DFT results

r2SCAN ΔSCF on r2SCAN+rVV10 geometries gives an S atom (in F3S; bonded to 3 F, and to O of the surface) of reacted SF4 (split into F3S (on O and Zr) and F (on Zr)) on bare monoclinic ZrO2(-111) (coverage 0.75 per nm²) (remark: not checked against measurements; other products may be lower) an initial-state component of the S 2p3/2 binding energy shift with respect to S coordinated by 4 F atoms in gaseous SF₄ of -0.72 eV. r2SCAN ΔSCF on r2SCAN+rVV10 geometries gives a surface S atom (bonded to H and Zn, and to O of the adsorbate; donating an H bond to S; 0.2 Å below the adsorbate-free surface's top heavy atom) beside reacted atomic O (turned into OH (with H from the slab, on S)) on zinc-blende ZnS(110), with one H2S for each top Zn, a third of them split into SH and H (coverage 0.82 per nm²) (remark: its lab check passed, but had no case like this; the surface is metastable, as it has a lower form; other products may be lower) an initial-state contribution to the substrate-referenced sulfur 2p3/2 binding-energy shift of 2.43 eV.